TaRu2P (space group Pnma) was studied in r2SCAN, where its density of states at the Fermi level with spin-orbit coupling equals 0.31 per eV per atom and its cohesive energy per atom with spin-orbit coupling (SOC) equals 6.44 eV atom⁻¹.
ScMg2Zn6 (space group P6/mmm) was studied in r2SCAN, where its N(E_F) equals 0.48 per eV per atom.
Within r2SCAN, CrMn6GaN2 (space group P4/mmm) is found to have a mean imaginary dielectric constant ε₂ due to interband transitions at wavelengths of 800 to 2500 nm of 22.
Sc3VC3 (space group Cmcm) was studied in r2SCAN, where its V-site V_zz equals -12.6 ×10²¹ V/m², its V quadrupolar asymmetry parameter η_Q equals 0.86, its absolute value of the nuclear quadrupole coupling constant of vanadium equals 15.9 MHz and its highest ν_NQR(V) equals 3.13 MHz.
SrZn3 (space group Cmcm) was studied in r2SCAN, where its Sr-site V_zz equals 5.77 ×10²¹ V/m², its Sr quadrupolar asymmetry parameter η_Q equals 0.28, its absolute value of the nuclear quadrupole coupling constant of strontium equals 42.5 MHz and its highest ν_NQR(Sr) equals 7.04 MHz.
Y2MgSn2 (space group P4/mbm) was studied in r2SCAN, where its distance between nearest tin atoms equals 2.84 Å, its minimum magnesium–tin bond distance d_min equals 3.00 Å and its minimum yttrium–tin bond distance d_min equals 3.08 Å.
RbBCl4 (space group P-421c) was studied in r²SCAN+rVV10, where its V/N equals 27.3 Å³ per atom.
Within r2SCAN, Ni2IrPd (space group P4/mmm) is found to have a mean Bader atomic volume of nickel of 10.1 Å³, a mean Bader atomic volume of iridium of 15.5 Å³ and a mean Bader atomic volume of palladium of 15.0 Å³.
Within r²SCAN+rVV10, ReOF3 (space group P42/mnm) is found to have an intensity reflection coefficient at 450 nm of 15 %, an intensity reflection coefficient at 550 nm of 36 %, an intensity reflection coefficient at 633 nm of 36 % and an intensity reflection coefficient at 650 nm of 36 %.
Y2InGa9 (space group P4/mmm) was studied in r2SCAN, where its width of the photon-energy range with hyperbolic dispersion equals 0.00 eV and its mean imaginary dielectric constant ε₂ due to interband transitions at wavelengths of 800 to 2500 nm equals 90.
Within r2SCAN, CaAg (space group Pnma) is found to have a (ρλ)_max (worst transport axis) of 22.6 ×10⁻¹⁶ Ω m².
Sc4Al3Si (space group Pmm2) was studied in r2SCAN, where its bare intraband plasma frequency ħω_p equals 3.19 eV, its lowest of the three principal unscreened plasma energies equals 2.47 eV, its lowest plasmon excitation energy equals 14.41 eV, its opaque-surface solar absorptance α_sol equals 48 %, its visible light transmission (VLT) through a 10 nm film equals 34 % and its width of the photon-energy range with hyperbolic dispersion equals 0.00 eV.
Tl6TaCl12 (space group R-3) was studied in r²SCAN+rVV10, where its V/N equals 30.5 Å³ per atom.
Within r2SCAN, Pd5SnSb (space group P4/mmm) is found to have an intensity reflection coefficient at 450 nm of 53 %, an intensity reflection coefficient at 550 nm of 64 %, an intensity reflection coefficient at 633 nm of 69 % and an intensity reflection coefficient at 650 nm of 69 %.
Within r²SCAN+rVV10, SrRhBi (space group Pnma) is found to have a calculated SOC-corrected band gap of 0.00 eV.
Within r2SCAN, Y2Ir5InSi2 (space group P4/mbm) is found to have an intensity reflection coefficient at 450 nm of 43 %, an intensity reflection coefficient at 550 nm of 55 %, an intensity reflection coefficient at 633 nm of 57 % and an intensity reflection coefficient at 650 nm of 58 %.